short-circuited TiN(111)/Al₀.₆₇Sc₀.₃₃N(0001)/TiN(111) capacitor with a wurtzite film and Ti-terminated electrodes, 8 cation planes thick, ordered alloy with zigzag chains of the rarer cation, rock-salt TiN strained to fit the film, abrupt single-domain model, with Pt in place of the metal of the electrode's first plane at its top interface, polarized toward the top interface, at the interface that the polarization points toward; r2SCAN+rVV10 (remark: not checked against measurements; the electrode is strained by up to 5.6%; an electrode reconstructed); areal density of Al(film)–Pt(electrode) contacts: 14.5 per nm²; shortest Al(film)–Pt(electrode) distance: 2.40 Å; interatomic distance averaged over Al(film)···Pt(electrode) contacts: 2.71 Å; areal density of N(film)–Pt(electrode) contacts: 3.6 per nm²; shortest N(film)–Pt(electrode) distance: 2.41 Å; interatomic distance averaged over N(film)···Pt(electrode) contacts: 2.41 Å
sinoite (Si₂N₂O), oxygen antisite on the nitrogen site (O(N)), total magnetization (μB): 0 for q = +1, 1 for q = 0; DD-r2SCAN (remark: one charge is never the lowest (negative U); one vibration describes it poorly; from an extrapolated curve; such values missed their lab check); S (q = 0, from the q = +1 geometry): 68
cleavage of the Si–N bond of SiF₂-NH in cyclic SiF₂NH(SiH₂NH), a cluster model for silicon nitride, by aqueous OH⁻, associative attack at 1 molar etchant, with 3 more water molecules included explicitly; ωB97M-V/C-PCM//B3LYP-D4 (remark: this method missed its lab check); relative Gibbs energy of the pre-reactive complex (25 °C, separated reactants as zero): 37.9 kJ mol⁻¹; free energy of TS1 (Si–O formation with H transfer) relative to the isolated reactants at 25 °C: 36.5 kJ mol⁻¹; Gibbs free energy of the intermediate (adduct) relative to the separated reactants at 25 °C: -56.5 kJ mol⁻¹; G_rel of the second TS (Si–N bond rupture with 2 H transfers, 25 °C, isolated reactants = 0): -53.0 kJ mol⁻¹; relative Gibbs energy of the post-reaction complex (25 °C, separated reactants as zero): -158.2 kJ mol⁻¹
reactant complex of the gas-phase abstraction TaH3Cp2 + NH2 → TaH2Cp2 + NH3, spin multiplicity 2; r2SCAN-D4//ωB97X-D3(BJ) (remark: not checked against measurements; strong spin-orbit coupling is left out); ΔH(298 K) relative to separated reactants: -13.9 kJ mol⁻¹
the aqueous cleavage of the Hf-O bond of HfF3-OSi(OH)3 (a cluster model of a silicate of Hf) by H3PO4, 3 further explicit waters, etchant at 1 mol/L, a path on which the metal first binds the new group; ωB97M-V/SMD//B3LYP-D4 (remark: this method missed its lab check; includes the metal's uptake of water; the metal may hold too few waters; forms with a further bridge, which can be much lower, were left out); free energy of the Hf–O bond-breaking transition state TS4 relative to the isolated reactants at 25 °C: -65.9 kJ mol⁻¹
W on Ga's site near the interface of amorphous Al2O3 on β-Ga2O3(-201), 7.0 Å into β-Ga₂O₃ from interface 1; r²SCAN (remark: one site in one model; one charge is only metastable); thermodynamic transition level ε(+1/0) relative to the β-Ga₂O₃ VBM: 3.25 eV
Si-O hydrolysis of SiF₃-OGa(OH)₂(H₂O)(aq) by H2O (Ga silicate cluster), associative pathway in pure water, 3 extra explicit H2O; PBE0-D3(BJ)/SMD//B3LYP-D4 (remark: this method missed its lab check; the change with temperature is unreliable; the metal has fewer neighbors than in many solids, so may react far more easily than its film; the metal may hold too few waters; forms with a further bridge, which can be much lower, were left out); log10(k_Eyring/s⁻¹) per bond at 80 °C in pure water: 6.5; log10(k_Eyring/s⁻¹) per bond at 160 °C in pure water: 7.6
surface reaction SiH₂I₂* → SiHI₂* + H* on silicon-terminated tetragonal MoSi₂(112) precovered with 9.7 CO/nm², simulation cell of 1.24 nm² in the surface plane; harmonic transition-state theory on optB88-vdW//rev-vdW-DF2 (remark: the same calculation in rev-vdW-DF2 missed its lab check on clean surfaces' barriers; the surface itself rearranges; the layer rearranges into a lower form than its reference; an adsorbed state may be short-lived; the layer has a lower arrangement that the search missed; counts from the reactant's rearranged layer; the top may be too high, as its layer is in a higher form than the reactant's; may include a further rebuilding of the surface); log10(k_1/s⁻¹), forward step, T = 200 °C: -26.9; log10(k_1/s⁻¹), forward step, T = 300 °C: -19.9; log10(k_1/s⁻¹), forward step, T = 400 °C: -14.9
a-InGaZnO (In:Ga:Zn = 2:1:1), In atom (bonded to 6 O; 3.12 Å from the defect) at interstitial H (charge +1; as a hydroxyl; nearest metals In at 2.5 Å, In at 2.5 Å, Ga at 2.5 Å, Ga at 2.5 Å and In at 2.9 Å); HSE06 on r2SCAN geometries (remark: such values missed their lab check, which had only other elements; a learned potential made the glass); nuclear quadrupole interaction constant C_Q(¹¹⁵In): -192 MHz
amorphous ternary oxide containing indium and gallium in a mole ratio of 1 to 1, O atom (bonded to 1 In and 2 Ga; 3.92 Å from the defect) at an O vacancy (charge +2; the missing O was bonded to 1 In and 2 Ga; nearest metals Ga at 1.7 Å, Ga at 1.8 Å, In at 2.1 Å, Ga at 2.9 Å and Ga at 3.2 Å); r²SCAN (remark: such values missed their lab check; a learned potential made the glass; includes a lasting rearrangement of the glass); C_Q(¹⁷O): 5.49 MHz; EFG asymmetry parameter η: 0.38
single Mo interstitial in silicon-rich amorphous SiN:H with 13% H content, net charge 0, mean of the cells; DD-PBE0 on r2SCAN geometries (remark: not checked against measurements; the glass is a bond-switching model; a lower path may be missing); barrier to diffuse 10 Å from its lowest-energy site: 3.60 eV
N on O's site near the interface of monoclinic HfO2(001) on amorphous SiO2, m-HfO₂, d = 0.5 Å from interface 2, site with 2 Hf and 1 Si neighbours; HSE (remark: one site in one model; involves a charge at which the stack's own anions bond to each other; this method missed its lab check); (+2/+1) charge transition level above the VBM of monoclinic HfO₂: 0.95 eV; (+2/+1) CTL below the CBM of m-HfO₂: 4.73 eV; (+2/+1) charge transition level above the a-SiO₂ VBM: 1.56 eV; CTL (+2/+1) depth below the a-SiO₂ CBM: 5.91 eV; (+1/0) charge transition level above the VBM of monoclinic HfO₂: 1.04 eV; (+1/0) CTL below the CBM of m-HfO₂: 4.64 eV
AlH(iPr-amd) adsorbed on Al-terminated NiAl(100), iPr-amd: N,N'-diisopropylacetamidinate; r2SCAN+rVV10//rev-vdW-DF2 (remark: the same calculation in rev-vdW-DF2 missed its lab check); ΔE_f [Al(s), CH₄(g), NH₃(g), H₂(g) reference]: 4.28 eV
reaction AlH2(iPr-amd)* → AlH(iPr-amd)* + H* on Al/Cu-terminated θ-CuAl2(101), iPr-amd: N,N'-diisopropylacetamidinate; RPBE//rev-vdW-DF2 (remark: this method puts whole depositions too far uphill); reaction energy with each species adsorbed separately: -0.93 eV
tetragonal P42/nmc phase of Hf₀.₅Zr₀.₅O₂ with Ga (3.12% of cation sites) and Sc (3.12% of cation sites), charge-balanced by vacancies on 1.56% of the O sublattice, unstressed, disorder represented by a single Hf₁₅Zr₁₅GaScO₆₃ quasirandom cell; r2SCAN+rVV10 (remark: the tetragonal cell is distorted, and is tetragonal only on average); average bond distance of Ga to its bonded neighbors: 1.875 Å
the transition state of the gas-phase abstraction Rh(Me-amd)(CO)2 + CH3 → Rh(CH3NC(CH2)NCH3)(CO)2 + CH4, doublet path; Me-amd: N,N'-dimethylacetamidinate; ωB97X-D3(BJ); magnitude of the imaginary vibrational frequency: 1724 cm⁻¹; sum of Hirshfeld charges on the atoms of the first reactant: -0.03 e; sum of atomic spin populations over the first reactant: 0.47
SnS-type monolayer of Sn₂SeTe (Sn and Se above, Sn and Te below), structure relaxed starting from a polar configuration; r²SCAN (remark: not checked against measurements); lattice constant along the armchair (AC) axis: 4.725 Å; lattice parameter in the zigzag direction: 4.329 Å; thickness measured from the bottom atomic plane to the top atomic plane: 2.87 Å; polar shift of the metal sublattice along the armchair direction: 0.409 Å; 2D in-plane polarization P_in: 323 pC/m; V(top vacuum) − V(bottom vacuum): 0.014 V
Bi₃SbTe₆ [#166], tantalum at an interstitial site (Taᵢ), ordered alloy; HSE; d_min(Ta–Te), q = +5: 2.66 Å; d_min(Ta–Te), q = +3: 2.68 Å; d_min(Ta–Te), q = +2: 2.76 Å; d_min(Ta–Sb), q = +1: 2.71 Å
wurtzite BeO [#186], vacancy-fluorine pair (v(Be)–F(O)), lowest-energy structure taken separately for each charge; HSE (remark: not checked against measurements); algebraically smallest eigenvalue of P_ij, the elastic dipole tensor, in the 0 charge state (positive if the crystal expands): 1.8 eV; intermediate eigenvalue of the elastic dipole tensor in charge state 0 (positive for lattice expansion): 5.0 eV; elastic dipole tensor, max. principal value (q = 0, > 0 for expansion): 5.5 eV
the reaction HCOOH* → COOH* + H* on Ru(0001) precovered with 5.9 Cl per nm², 1.02 nm² cell; harmonic transition-state theory on rev-vdW-DF2 (remark: this method missed its lab check on clean surfaces' barriers; any barrier to entering the layer is left out); log10 of the reactive sticking probability at 300 °C, assuming no blocking by the layer: -3.7
clean Mo(110), band of the symmetric C-H stretch of CH3 bonded to three Mo (one mode per cell) at the reacting site before the step Me* + H* → CH4 (earlier: CH4 dissociates at a bond to H), lateral cell size 1.1 nm²; rev-vdW-DF2 (remark: not checked against measurements); infrared intensity per cell for polarization perpendicular to the surface: 0.2 km/mol
a-InGaZnO (In:Ga:Zn = 1:2:1), Ga atom (bonded to 4 O; 3.96 Å from the defect) at an O vacancy (charge 0; the missing O was bonded to 1 In, 1 Ga and 1 Zn; nearest metals Ga at 1.7 Å, Zn at 1.7 Å, In at 2.9 Å, Ga at 3.1 Å and Ga at 3.2 Å); r²SCAN (remark: not checked against measurements; a learned potential made the glass; includes a lasting rearrangement of the glass; with the core hole its sign may differ); initial-state Ga 1s binding energy relative to the average for gallium in the defect-free film: 0.39 eV; change in the atom's initial-state Ga 1s binding energy on introducing the defect: 0.03 eV
hafnium at the [11̄0] tilt Σ11 (113) symmetric coincidence-site-lattice grain boundary in FCC Ir, 1 solute atom per 0.86 nm²; r²SCAN (remark: not checked against measurements); energy change on moving the solute from a substitutional site in bulk Ir to the free-surface site where cleavage leaves it: -0.26 eV
monoclinic (P21/c) HfO2 with Sc on 12.5% of the cation sites and compensating vacancies on 3.12% of the O sites, clamped to the polar phase's (001) plane at 0% biaxial strain, in its own lowest orientation, one quasi-random Hf28Sc4O62 cell; HSE06 on r2SCAN+rVV10 geometries (remark: not checked against measurements); energy of the highest filled state with respect to the polar Pca2_1 film's, with the anions as the alignment reference: -0.04 eV; CBM relative to the polar Pca21 film's CBM, anion-aligned: -0.32 eV
reaction of TiCl₄ with HBr to form TiBrCl₃ and HCl in the gas phase; transition-state theory with Eckart tunneling on CCSD(T)//ωB97X-D3(BJ) (remark: the same calculation in ωB97M-V missed its lab check on rates; its basis overbinds saddles with such heavy atoms, so the barrier is probably too low); base-10 logarithm of the limiting high-pressure rate constant k_∞ in cm³ molecule⁻¹ s⁻¹ at 100 °C: -20.9; base-10 logarithm of the limiting high-pressure rate constant k_∞ in cm³ molecule⁻¹ s⁻¹ at 200 °C: -19.1; base-10 logarithm of the limiting high-pressure rate constant k_∞ in cm³ molecule⁻¹ s⁻¹ at 300 °C: -17.9; base-10 logarithm of the limiting high-pressure rate constant k_∞ in cm³ molecule⁻¹ s⁻¹ at 400 °C: -17.0
reaction of IrF₆ with PH₃ to form Ir(PH₂)F₅ and HF in the gas phase; r2SCAN-D4//ωB97X-D3(BJ) (remark: the same calculation in ωB97M-V missed its lab check on activation energies; strong spin-orbit coupling is left out); transition-state enthalpy (298 K, quartet, step 2 of 2) relative to infinitely separated reactants: 71.5 kJ mol⁻¹
parallel MoSi₂N₄ bilayer with the top layer sliding from AbBcBbA BcCaCcB to AbBcBbA CaAbAaC stacking, with -2% biaxial strain applied, stacking notation starts at the bottom, capitals mark anions; LDA (remark: not checked against measurements; the LDA lacks long-range dispersion); interlayer binding energy E_b: 8.54 meV Å⁻²
H-Ge(100) surface (2×1, 1 H on each dimer atom), etch step (*Ge)2(*GeH)GeH + Br(g) → (*Ge)2(*GeH)Ge• + HBr(g) (Br• taking H), periodic slab with a lateral area of 1.28 nm²; RPBE//r2SCAN+rVV10 (remark: not checked against measurements; the path is probably at a poor site; without the halogen atom's spin-orbit coupling); E_rxn (non-interacting products minus non-interacting reactants): -0.92 eV; reaction energy before product desorption (relative to isolated reactants): -0.86 eV
hydrogen-terminated silicon (110) surface with a single hydrogen atom on every outermost silicon atom, ordered monolayer of the alkene C10H20 (Si-H* + R-CH=CH2 → Si-CH2CH2R*, R = octyl), 3.19 × 10¹⁴ molecules/cm², 2 per cell; rev-vdW-DF2 (remark: not checked against measurements); grafting energy per molecule from the vapour onto the ungrafted surface (favourable when negative): -1.93 eV; area-normalized reaction energy with respect to the uncoated substrate and the vapor (negative values favorable): -6.2 eV/nm²
centrosymmetric orthorhombic Pbcn HfO₂ with O vacancies, not charge-compensated, on 3.12% of the O sites, pseudomorphic to the polar phase's (111) plane biaxially strained by +2%, adopting its own minimum-energy orientation, Hf₃₂O₆₂ cell; r2SCAN+rVV10; Q_Bader(Hf), mean: 2.66 e; Q_Bader(O), mean: -1.37 e
CdTe (F-43m) with Li on 1.56% of the Cd sites (2.3×10²⁰ cm⁻³), periodic array of neutral dopants, at the undoped r2SCAN+rVV10 lattice, no spin-orbit coupling; r²SCAN (remark: the same calculation in HSE06 missed its lab check); energy upshift ΔE of the fundamental absorption edge: 0.185 eV; m*_h,opt: 0.615 m_e; unscreened plasma frequency: 0.711 eV
Al adatom (single) on Al(111), top layer Al_3Ti in composition; GGA-PBEsol (remark: not checked against measurements; the added element's arrangement is assumed); minimum activation energy for surface diffusion by hopping: 0.040 eV